{"formula": "W₆Mo₃Cr₃C₇N₅", "sg": "P1", "case": "(001) in-plane biaxial strain of +1%, no out-of-plane cell relaxation", "xc": "r²SCAN", "N(E) within ~0.4 eV of E_F [states/eV per atom]": 0.336, "elastic strain energy [meV/atom]": 5.076, "mean in-plane normal stress in the tension-positive convention [GPa]": 8.121}